First-principles data

* a-GaZnO (Ga:Zn = 1:5), Zn atom (bonded to 3 O; to 4 O without the defect; 3.44 Å from the defect) at interstitial H (charge -1; as H on metal; nearest metals Zn at 1.7 Å, Zn at 1.7 Å, Ga at 2.9 Å, Zn at 3.2 Å and Zn at 3.2 Å): LAK on r2SCAN geometries (remark: such values missed their lab check; a learned potential made the glass; usually not the lowest form at this charge) ⁶⁷Zn quadrupolar coupling constant C_Q 48.2 MHz
* atomic fluorine adsorbed as a layer on Rh(100), 1.16 nm² cell: rev-vdW-DF2 average formation energy per adsorbate at a coverage of 0.9 nm⁻², relative to gas-phase F2 -2.85 eV, average formation energy per adsorbate at a coverage of 2.6 nm⁻², relative to gas-phase F2 -2.85 eV, average formation energy per adsorbate at a coverage of 5.2 nm⁻², relative to gas-phase F2 -2.82 eV, average formation energy per adsorbate at a coverage of 7.7 nm⁻², relative to gas-phase F2 -2.76 eV, average formation energy per adsorbate at a coverage of 10.3 nm⁻², relative to gas-phase F2 -2.66 eV, average formation energy per adsorbate at a coverage of 13.8 nm⁻², relative to gas-phase F2 -2.51 eV
* amorphous In-Ga oxide (In:Ga = 3:1), O atom (bonded to 3 In and 1 Ga; 3.87 Å from the defect) at interstitial H (charge -1; as a hydroxyl; nearest metals In at 2.6 Å, In at 2.6 Å, In at 2.9 Å, In at 3.2 Å and In at 3.5 Å): HSE06 on r2SCAN geometries (remark: such values missed their lab check; a learned potential made the glass; metals trap two of the electrons, and in HSE06 such forms are almost never as stable as charge +1) ¹⁷O C_Q 2.48 MHz
* wet-etch step in which OH⁻ breaks the Si-O bond of Si(OH)3-OH in water, 4 further explicit waters, etchant at 1 mol/L, associative path: DLPNO-CCSD(T)/CBS//B3LYP-D4 plus ωB97M-V/SMD solvation (remark: this method missed its lab check) free energy of the pre-reaction complex with respect to the isolated reactants at 25 °C -8.9 kJ/mol, relative Gibbs energy of TS1 (Si-O formation, 25 °C, separated reactants taken as zero) 42.0 kJ/mol, ΔG of the adduct intermediate with respect to the separate reactants at 25 °C 9.6 kJ/mol, ΔG of TS2 vs. separated reactants (Si–O cleavage, 25 °C) 40.2 kJ/mol, ΔG(separated reactants → product complex) at 25 °C -10.1 kJ/mol